Simulation summary

## molybdenite (molybdenum disulphide) [P6₃/mmc, #194], Mo vacancy next to the H interstitial (V(Mo)–Hᵢ), 2H structure, lattice parameters fixed at measured values, net charge -3
r²SCAN results
q_Bader(S) for one atom 0.5 Å from the defect center: -0.23 e
q_Bader(Mo) averaged over 2 atoms 2.5 Å from the defect center: 1.26 e
q_Bader(S) for one atom 2.7 Å from the defect center: -0.60 e
q_Bader(S) averaged over 2 atoms 2.8 Å from the defect center: -0.61 e
q_Bader(S) averaged over 2 atoms 3.6 Å from the defect center: -0.67 e
q_Bader(Mo) averaged over 2 atoms 3.7 Å from the defect center: 1.28 e

## cubic (zinc-blende) ZnS(110) with a 1:1 H₂S:top-layer Zn ratio, one third of the H₂S split to SH + H, surface S atom (bonded to 2 H and Zn; donating an H bond to Br, donating an H bond to S; level with the adsorbate-free surface's top heavy atom) beside reacted HBr (split into Br (on Zn) and H (on S)), 0.82 nm⁻² coverage
r²SCAN on r²SCAN+rVV10 geometries results
remark: the surface is metastable, as it has a lower form; other products may be lower
net Bader charge of the sulfur atom in the ground state: -0.23 e
Q_Bader of S (final state, incl. core-hole charge): -0.22 e

## uncovered (0001) face of cobalt, S atom (bonded to H and C, and to 2 Co of the surface) of intact adsorbed PhSH, 1.19 nm⁻² coverage
r²SCAN on r²SCAN+rVV10 geometries results
remark: at best metastable, as a reacted form is lower
net Bader charge of the sulfur atom in the ground state: -0.07 e
Q_Bader of S (final state, incl. core-hole charge): -0.24 e
increase in the adsorbate's Bader electron population with the core hole (an overestimate of the charge transfer): 0.85

## Ge(100)(2×1) with 0.5 ML SH and 0.5 ML H paired on each dimer, with SH confined to one side of the row, surface S atom (bonded to Ge, and to Hf of the adsorbate; accepting an H bond from S; 0.1 Å below the adsorbate-free surface's top heavy atom) beside the adsorbed product of the step S-H* + Hf(NMe2)4 → S-Hf(NMe2)3* + HNMe2, 0.78 nm⁻² coverage
r²SCAN on r²SCAN+rVV10 geometries results
remark: the product may have lower forms
net Bader charge of the sulfur atom in the ground state: -0.99 e
Q_Bader of S (final state, incl. core-hole charge): -0.61 e